Relaxed structures from a DFT study of Bi on Au's site at the 1/2⟨110⟩ 60° dislocation in Au (Fm-3m)

They can include metastable forms and reference structures, such as a clean host or a free molecule. Learned potentials proposed many of the starting structures, and made any amorphous part.

The defect in the dipole's cell (Au629Bi), relaxed in PBEsol with the first 429 atoms held:
630
Lattice="43.9403 0 -0.7218 1.2405 28.2963 0.7132 0 0 8.6613" pbc="T T T"
Au 36.045 0.956 -0.277
Au 20.598 1.246 -0.286
Au 27.482 3.318 -0.309
Au 32.586 3.256 -0.284
Au 22.343 3.484 -0.265
Au 42.462 10.467 -0.264
Au 44.093 12.923 -0.321
Au 37.706 3.279 -0.156
Au 29.203 5.614 -0.243
Au 34.266 5.583 -0.192
Au 24.117 5.735 -0.234
Au 30.933 7.942 -0.177
Au 25.957 8.037 -0.189
Au 40.888 8.031 -0.162
Au 37.557 10.347 -0.157
Au 39.202 12.779 -0.186
Au 40.848 15.215 -0.201
Au 42.473 17.647 -0.219
Au 41.219 1.049 -0.068
Au 39.33 5.637 -0.109
Au 35.922 7.942 -0.146
Au 42.842 3.41 -0.025
Au 3.418 10.666 0.269
Au 1.867 8.208 0.388
Au 1.799 15.387 0.369
Au 20.11 27.293 0.397
Au 40.818 26.998 0.543
Au 42.774 22.468 0.58
Au 0.494 5.775 0.713
Au 44.384 24.811 0.692
Au 2.457 1.239 0.805
Au 4.097 3.591 0.917
Au 7.662 1.351 1.085
Au 30.035 3.273 1.136
Au 18.012 1.334 1.193
Au 12.848 1.4 1.218
Au 35.143 3.259 1.212
Au 24.919 3.391 1.15
Au 19.751 3.582 1.217
Au 31.735 5.588 1.218
Au 26.666 5.664 1.198
Au 21.545 5.822 1.233
Au 5.761 5.899 1.224
Au 43.357 8.107 1.224
Au 40.011 10.398 1.245
Au 41.647 12.837 1.196
Au 43.294 15.285 1.17
Au 38.634 0.983 1.28
Au 9.334 3.659 1.262
Au 14.542 3.7 1.284
Au 36.798 5.597 1.295
Au 16.305 5.97 1.303
Au 33.429 7.931 1.283
Au 28.44 7.978 1.257
Au 38.409 7.977 1.301
Au 23.492 8.119 1.263
Au 18.646 8.322 1.307
Au 41.597 20.023 1.274
Au 43.805 1.14 1.448
Au 40.27 3.332 1.357
Au 41.872 5.698 1.374
Au 11.007 5.981 1.366
Au 9.122 8.33 1.445
Au 13.89 8.419 1.369
Au 20.42 10.669 1.357
Au 15.572 10.831 1.417
Au 10.721 10.801 1.496
Au 12.356 13.234 1.533
Au 17.24 13.196 1.471
Au 18.917 15.545 1.533
Au 4.005 22.616 1.545
Au 2.067 27.171 1.468
Au 5.866 10.718 1.619
Au 7.485 13.149 1.627
Au 9.132 15.587 1.625
Au 14.023 15.634 1.564
Au 10.79 18.008 1.618
Au 15.715 18.008 1.606
Au 7.477 20.34 1.625
Au 12.456 20.394 1.639
Au 9.081 22.722 1.625
Au 5.604 24.982 1.56
Au 7.237 27.334 1.633
Au 4.296 8.295 1.67
Au 4.246 15.476 1.737
Au 5.88 17.917 1.686
Au 2.531 20.204 1.712
Au 17.445 20.357 1.665
Au 14.144 22.739 1.703
Au 10.732 25.063 1.705
Au 0.971 10.565 1.813
Au 2.598 13.026 1.765
Au 0.98 17.745 1.847
Au 15.841 25.058 1.786
Au 12.407 27.382 1.825
Au 17.54 27.356 1.858
Au 41.772 24.726 1.986
Au 43.414 27.073 2.108
Au 1.488 3.501 2.22
Au 3.093 5.848 2.314
Au 5.052 1.319 2.366
Au 36.045 0.956 2.61
Au 20.598 1.246 2.601
Au 10.262 1.38 2.627
Au 27.482 3.318 2.578
Au 32.586 3.256 2.603
Au 22.343 3.484 2.622
Au 6.723 3.623 2.591
Au 29.203 5.614 2.644
Au 42.462 10.467 2.623
Au 44.093 12.923 2.566
Au 44.024 20.101 2.555
Au 15.429 1.388 2.66
Au 37.706 3.279 2.731
Au 11.938 3.695 2.737
Au 17.148 3.66 2.698
Au 34.266 5.583 2.695
Au 24.117 5.735 2.653
Au 18.942 5.908 2.709
Au 30.933 7.942 2.711
Au 35.922 7.942 2.741
Au 25.957 8.037 2.698
Au 40.888 8.031 2.725
Au 21.054 8.219 2.725
Au 37.557 10.347 2.73
Au 39.202 12.779 2.701
Au 40.848 15.215 2.687
Au 42.473 17.647 2.668
Au 41.219 1.049 2.819
Au 39.33 5.637 2.779
Au 8.383 5.939 2.796
Au 13.651 5.997 2.784
Au 11.514 8.386 2.846
Au 16.263 8.397 2.781
Au 22.843 10.556 2.78
Au 17.998 10.77 2.828
Au 42.842 3.41 2.863
Au 13.146 10.839 2.897
Au 19.678 13.114 2.891
Au 14.798 13.238 2.943
Au 1.439 22.538 2.922
Au 3.031 24.902 2.941
Au 6.713 8.3 2.967
Au 8.297 10.752 2.992
Au 9.92 13.196 3.019
Au 11.576 15.624 3.033
Au 16.472 15.608 2.99
Au 18.173 17.963 3.049
Au 6.548 22.679 3.028
Au 4.653 27.264 2.984
Au 5.044 13.1 3.134
Au 6.69 15.538 3.118
Au 8.333 17.971 3.086
Au 13.252 18.023 3.052
Au 4.998 20.283 3.091
Au 9.963 20.378 3.069
Au 14.952 20.387 3.098
Au 11.613 22.74 3.112
Au 8.168 25.039 3.072
Au 3.418 10.666 3.156
Au 3.428 17.845 3.199
Au 16.676 22.719 3.165
Au 18.393 25.019 3.232
Au 13.289 25.069 3.204
Au 9.827 27.364 3.191
Au 1.867 8.208 3.275
Au 1.799 15.387 3.256
Au 20.11 27.293 3.284
Au 14.975 27.384 3.3
Au 40.818 26.998 3.43
Au 42.774 22.468 3.467
Au 0.494 5.775 3.6
Au 44.384 24.811 3.579
Au 2.457 1.239 3.692
Au 4.097 3.591 3.804
Au 7.662 1.351 3.972
Au 30.035 3.273 4.023
Au 24.919 3.391 4.037
Au 18.012 1.334 4.08
Au 12.848 1.4 4.105
Au 35.143 3.259 4.099
Au 19.751 3.582 4.104
Au 9.334 3.659 4.149
Au 31.735 5.588 4.105
Au 26.666 5.664 4.085
Au 21.545 5.822 4.12
Au 5.761 5.899 4.111
Au 28.44 7.978 4.144
Au 43.357 8.107 4.111
Au 40.011 10.398 4.132
Au 41.647 12.837 4.083
Au 43.294 15.285 4.057
Au 38.634 0.983 4.167
Au 40.27 3.332 4.244
Au 14.542 3.7 4.171
Au 36.798 5.597 4.182
Au 16.305 5.97 4.191
Au 33.429 7.931 4.17
Au 38.409 7.977 4.188
Au 23.492 8.119 4.15
Au 18.646 8.322 4.194
Au 20.42 10.669 4.245
Au 41.597 20.023 4.161
Au 43.805 1.14 4.335
Au 41.872 5.698 4.261
Au 11.007 5.981 4.253
Au 9.122 8.33 4.332
Au 13.89 8.419 4.257
Au 15.572 10.831 4.304
Au 10.721 10.801 4.383
Au 12.356 13.234 4.42
Au 17.24 13.196 4.358
Au 18.917 15.545 4.42
Au 4.005 22.616 4.433
Au 5.604 24.982 4.447
Au 2.067 27.171 4.355
Au 5.866 10.718 4.506
Au 7.485 13.149 4.514
Au 9.132 15.587 4.512
Au 14.023 15.634 4.451
Au 10.79 18.008 4.505
Au 15.715 18.008 4.493
Au 7.477 20.34 4.512
Au 12.456 20.394 4.526
Au 9.081 22.722 4.512
Au 7.237 27.334 4.52
Au 4.296 8.295 4.557
Au 4.246 15.476 4.624
Au 5.88 17.917 4.573
Au 2.531 20.204 4.599
Au 17.445 20.357 4.552
Au 14.144 22.739 4.59
Au 10.732 25.063 4.592
Au 0.971 10.565 4.7
Au 2.598 13.026 4.652
Au 0.98 17.745 4.734
Au 15.841 25.058 4.673
Au 12.407 27.382 4.712
Au 17.54 27.356 4.746
Au 41.772 24.726 4.873
Au 43.414 27.073 4.996
Au 1.488 3.501 5.107
Au 3.093 5.848 5.201
Au 5.052 1.319 5.253
Au 44.024 20.101 5.442
Au 36.045 0.956 5.497
Au 20.598 1.246 5.488
Au 10.262 1.38 5.514
Au 15.429 1.388 5.547
Au 27.482 3.318 5.465
Au 32.586 3.256 5.49
Au 22.343 3.484 5.51
Au 6.723 3.623 5.478
Au 29.203 5.614 5.531
Au 24.117 5.735 5.54
Au 42.462 10.467 5.51
Au 44.093 12.923 5.453
Au 37.706 3.279 5.618
Au 11.938 3.695 5.624
Au 17.148 3.66 5.586
Au 34.266 5.583 5.582
Au 18.942 5.908 5.596
Au 30.933 7.942 5.598
Au 35.922 7.942 5.628
Au 25.957 8.037 5.586
Au 40.888 8.031 5.612
Au 21.054 8.219 5.612
Au 37.557 10.347 5.617
Au 39.202 12.779 5.588
Au 40.848 15.215 5.574
Au 42.473 17.647 5.555
Au 41.219 1.049 5.706
Au 39.33 5.637 5.666
Au 8.383 5.94 5.683
Au 13.651 5.997 5.671
Au 11.514 8.386 5.733
Au 16.263 8.397 5.668
Au 22.843 10.556 5.667
Au 17.998 10.77 5.715
Au 42.842 3.41 5.75
Au 13.145 10.839 5.784
Au 19.678 13.114 5.778
Au 14.798 13.238 5.83
Au 1.439 22.538 5.809
Au 3.031 24.902 5.828
Au 6.713 8.3 5.855
Au 8.297 10.752 5.879
Au 9.92 13.196 5.906
Au 11.576 15.624 5.92
Au 16.472 15.608 5.877
Au 13.252 18.023 5.939
Au 18.173 17.963 5.936
Au 6.548 22.679 5.916
Au 4.653 27.264 5.871
Au 3.418 10.666 6.043
Au 5.044 13.1 6.021
Au 6.69 15.538 6.005
Au 8.333 17.971 5.973
Au 4.998 20.283 5.978
Au 9.963 20.378 5.956
Au 14.952 20.387 5.985
Au 11.613 22.74 5.999
Au 8.168 25.039 5.959
Au 1.799 15.387 6.143
Au 3.428 17.845 6.086
Au 16.676 22.719 6.052
Au 18.393 25.019 6.119
Au 13.289 25.069 6.091
Au 9.827 27.364 6.078
Au 1.867 8.208 6.162
Au 20.11 27.293 6.171
Au 14.975 27.384 6.187
Au 40.818 26.998 6.317
Au 42.774 22.468 6.354
Au 0.494 5.775 6.487
Au 44.384 24.811 6.466
Au 2.457 1.239 6.579
Au 4.097 3.591 6.692
Au 7.662 1.351 6.859
Au 30.035 3.273 6.91
Au 24.919 3.391 6.925
Au 43.294 15.285 6.944
Au 18.012 1.334 6.968
Au 12.848 1.4 6.992
Au 35.143 3.259 6.987
Au 19.751 3.582 6.991
Au 9.334 3.659 7.037
Au 31.735 5.588 6.992
Au 26.666 5.664 6.973
Au 21.545 5.822 7.007
Au 5.761 5.899 6.998
Au 28.44 7.978 7.031
Au 23.492 8.119 7.038
Au 43.357 8.107 6.999
Au 40.011 10.398 7.019
Au 41.647 12.837 6.971
Au 41.597 20.023 7.048
Au 38.634 0.983 7.053
Au 40.27 3.332 7.131
Au 14.542 3.7 7.058
Au 36.798 5.597 7.069
Au 41.872 5.698 7.149
Au 11.007 5.981 7.14
Au 16.305 5.97 7.078
Au 33.429 7.931 7.057
Au 38.409 7.977 7.075
Au 18.646 8.322 7.081
Au 13.89 8.419 7.144
Au 20.42 10.669 7.131
Au 43.805 1.14 7.223
Au 9.122 8.33 7.219
Au 15.572 10.831 7.191
Au 17.24 13.196 7.245
Au 2.067 27.171 7.242
Au 10.721 10.801 7.27
Au 12.356 13.234 7.307
Au 18.917 15.545 7.307
Au 14.023 15.634 7.338
Au 4.005 22.616 7.32
Au 5.604 24.982 7.334
Au 4.296 8.295 7.444
Au 5.866 10.718 7.393
Au 7.485 13.149 7.402
Au 9.132 15.587 7.399
Au 10.79 18.008 7.392
Au 15.715 18.008 7.38
Au 7.477 20.34 7.399
Au 12.456 20.394 7.413
Au 17.445 20.357 7.439
Au 9.081 22.722 7.399
Au 7.237 27.334 7.407
Au 2.598 13.026 7.539
Au 4.246 15.476 7.511
Au 5.88 17.917 7.461
Au 2.531 20.204 7.486
Au 14.144 22.739 7.477
Au 10.732 25.063 7.479
Au 0.971 10.565 7.586
Au 0.98 17.745 7.621
Au 15.841 25.058 7.56
Au 12.407 27.382 7.599
Au 17.54 27.356 7.633
Au 41.772 24.726 7.76
Au 43.414 27.073 7.883
Au 1.488 3.502 7.994
Au 5.052 1.319 8.14
Au 3.093 5.848 8.088
Au 44.024 20.101 8.33
Au 10.262 1.38 8.401
Au 15.429 1.388 8.434
Au 6.723 3.623 8.365
Au 11.938 3.695 8.511
Au 17.148 3.66 8.472
Au 18.942 5.908 8.483
Au 21.054 8.219 8.499
Au 8.383 5.939 8.569
Au 13.651 5.997 8.558
Au 11.514 8.386 8.62
Au 16.263 8.397 8.555
Au 22.843 10.556 8.554
Au 17.998 10.77 8.602
Au 6.713 8.3 8.741
Au 13.146 10.839 8.671
Au 19.678 13.114 8.665
Au 14.798 13.238 8.717
Au 1.439 22.538 8.695
Au 3.031 24.902 8.715
Au 8.297 10.752 8.766
Au 9.92 13.196 8.793
Au 11.576 15.624 8.807
Au 16.472 15.608 8.764
Au 13.252 18.023 8.826
Au 18.173 17.963 8.823
Au 9.963 20.378 8.843
Au 6.548 22.679 8.802
Au 8.168 25.039 8.846
Au 4.653 27.264 8.757
Au 5.044 13.1 8.908
Au 6.69 15.538 8.892
Au 8.333 17.971 8.86
Au 4.998 20.283 8.865
Au 14.952 20.387 8.872
Au 11.613 22.74 8.886
Au 16.676 22.719 8.939
Au 3.428 17.845 8.973
Au 18.393 25.019 9.006
Au 13.289 25.069 8.977
Au 9.827 27.364 8.965
Au 14.975 27.384 9.074
Au 30.902 0.949 -0.38
Au 25.755 1.058 -0.355
Au 32.639 10.298 -0.128
Au 27.717 10.369 -0.127
Au 29.42 12.711 -0.069
Au 34.319 12.692 -0.106
Au 35.976 15.118 -0.092
Au 37.602 17.561 -0.066
Au 24.538 12.879 -0.037
Au 31.1 15.064 -0.023
Au 26.211 15.2 0.031
Au 32.748 17.478 0.024
Au 39.193 20.02 -0.036
Au 21.352 15.445 0.071
Au 27.884 17.526 0.091
Au 23.041 17.775 0.14
Au 34.417 19.929 0.069
Au 32.248 22.321 0.134
Au 37.49 22.379 0.113
Bi 29.624 20.029 0.153
Au 24.784 20.113 0.212
Au 19.916 20.304 0.227
Au 26.934 22.428 0.232
Au 33.955 24.63 0.178
Au 28.704 24.723 0.245
Au 21.759 22.609 0.276
Au 39.148 24.697 0.314
Au 23.526 24.858 0.31
Au 35.621 26.943 0.288
Au 30.448 26.959 0.264
Au 25.261 27.103 0.334
Au 33.473 0.946 1.093
Au 28.335 0.985 1.066
Au 23.177 1.146 1.122
Au 30.174 10.316 1.316
Au 35.102 10.31 1.308
Au 25.274 10.448 1.325
Au 36.762 12.729 1.303
Au 38.41 15.166 1.303
Au 40.029 17.597 1.312
Au 31.871 12.678 1.36
Au 26.976 12.781 1.392
Au 22.108 13 1.426
Au 33.539 15.08 1.389
Au 35.178 17.512 1.426
Au 28.654 15.112 1.452
Au 23.783 15.326 1.495
Au 30.334 17.439 1.52
Au 36.799 19.983 1.473
Au 25.464 17.652 1.563
Au 20.613 17.883 1.598
Au 32.083 19.879 1.595
Au 34.865 22.335 1.551
Au 31.362 24.655 1.633
Au 27.145 20.006 1.676
Au 22.363 20.22 1.666
Au 40.109 22.423 1.673
Au 24.329 22.519 1.701
Au 29.553 22.49 1.707
Au 19.211 22.678 1.726
Au 36.542 24.659 1.65
Au 26.11 24.77 1.721
Au 33.042 26.937 1.699
Au 27.846 27.032 1.739
Au 20.952 24.952 1.777
Au 38.211 26.969 1.826
Au 22.683 27.201 1.812
Au 30.905 0.948 2.507
Au 25.753 1.063 2.528
Au 32.64 10.295 2.758
Au 27.718 10.37 2.763
Au 29.421 12.712 2.822
Au 34.32 12.69 2.779
Au 35.977 15.116 2.793
Au 37.603 17.561 2.819
Au 39.198 20.021 2.845
Au 24.543 12.89 2.851
Au 31.104 15.053 2.876
Au 26.223 15.229 2.918
Au 32.764 17.454 2.919
Au 21.354 15.445 2.958
Au 27.907 17.579 2.977
Au 23.044 17.776 3.028
Au 34.444 19.923 2.975
Au 32.216 22.335 3.023
Au 37.488 22.379 2.999
Au 29.62 19.977 3.078
Au 24.766 20.119 3.117
Au 19.91 20.304 3.11
Au 26.922 22.451 3.121
Au 33.942 24.63 3.066
Au 21.757 22.61 3.163
Au 28.692 24.75 3.152
Au 39.148 24.697 3.201
Au 23.524 24.861 3.195
Au 35.615 26.942 3.175
Au 30.452 26.959 3.15
Au 25.261 27.106 3.221
Au 33.47 0.943 3.981
Au 28.337 0.986 3.952
Au 23.177 1.146 4.009
Au 30.174 10.317 4.204
Au 35.102 10.309 4.195
Au 25.274 10.453 4.211
Au 31.875 12.669 4.249
Au 36.762 12.729 4.191
Au 38.41 15.166 4.19
Au 40.03 17.598 4.199
Au 26.978 12.798 4.278
Au 22.11 13.002 4.312
Au 28.659 15.147 4.336
Au 33.547 15.067 4.28
Au 35.189 17.502 4.314
Au 23.789 15.333 4.381
Au 30.333 17.503 4.386
Au 25.477 17.669 4.448
Au 32.037 19.9 4.434
Au 36.823 19.983 4.361
Au 34.861 22.343 4.435
Au 20.612 17.881 4.485
Au 27.203 20.032 4.522
Au 29.549 22.422 4.534
Au 31.335 24.646 4.525
Au 36.541 24.66 4.536
Au 22.342 20.221 4.554
Au 40.109 22.422 4.56
Au 24.327 22.528 4.59
Au 19.21 22.677 4.614
Au 26.103 24.774 4.613
Au 33.034 26.929 4.587
Au 27.835 27.053 4.629
Au 20.952 24.952 4.664
Au 38.21 26.969 4.712
Au 22.683 27.201 4.699
Au 30.905 0.949 5.394
Au 25.754 1.062 5.422
Au 32.64 10.294 5.648
Au 27.718 10.373 5.647
Au 29.42 12.72 5.704
Au 34.321 12.687 5.67
Au 24.542 12.889 5.736
Au 31.103 15.067 5.744
Au 35.978 15.115 5.685
Au 37.605 17.561 5.711
Au 39.199 20.021 5.742
Au 26.222 15.229 5.802
Au 21.353 15.444 5.844
Au 32.764 17.463 5.789
Au 34.441 19.922 5.824
Au 27.905 17.58 5.865
Au 23.041 17.774 5.912
Au 29.627 19.968 5.892
Au 32.218 22.337 5.908
Au 37.491 22.38 5.887
Au 24.764 20.114 5.966
Au 19.91 20.304 6.005
Au 26.933 22.447 6.013
Au 33.944 24.63 5.951
Au 28.693 24.754 6.003
Au 30.452 26.961 6.039
Au 21.759 22.609 6.051
Au 39.149 24.697 6.088
Au 23.525 24.86 6.087
Au 35.617 26.941 6.061
Au 25.261 27.104 6.111
Au 28.335 0.985 6.84
Au 33.473 0.946 6.867
Au 23.177 1.146 6.897
Au 30.174 10.319 7.089
Au 35.102 10.309 7.083
Au 25.273 10.45 7.097
Au 31.872 12.68 7.134
Au 36.763 12.728 7.078
Au 38.411 15.165 7.078
Au 40.03 17.597 7.088
Au 26.975 12.787 7.163
Au 22.108 12.999 7.198
Au 28.653 15.123 7.22
Au 33.54 15.079 7.167
Au 35.179 17.511 7.204
Au 23.782 15.323 7.266
Au 30.335 17.453 7.253
Au 25.458 17.645 7.334
Au 32.081 19.881 7.272
Au 36.799 19.985 7.251
Au 34.869 22.336 7.318
Au 20.613 17.883 7.372
Au 27.139 19.988 7.367
Au 22.364 20.22 7.442
Au 40.11 22.421 7.448
Au 29.578 22.499 7.363
Au 31.369 24.663 7.418
Au 36.545 24.66 7.422
Au 24.331 22.516 7.475
Au 19.211 22.678 7.501
Au 26.11 24.767 7.501
Au 33.044 26.939 7.475
Au 27.846 27.032 7.519
Au 20.952 24.952 7.552
Au 38.212 26.969 7.599
Au 22.683 27.2 7.587
